Computed values

Formula; Space group; Theory; C11 [GPa]; C12 [GPa]; C44 [GPa]
ZrRuIrIn; F-43m; r2SCAN meta-GGA; 324; 147; 115